| Formula | Symmetry | Case | Functional | Result |
|---|---|---|---|---|
| Lu2TiNbO7 | Cm, monoclinic | - | HSEsol | largest on-site spin moment 0.555 μ_B |
| ordered Hg0.75Zn0.25Se | Amm2, orthorhombic | (100) biaxial strain, ε = +1.5% | hybrid DFT (HSE06) | theoretical bandgap 0.19 eV |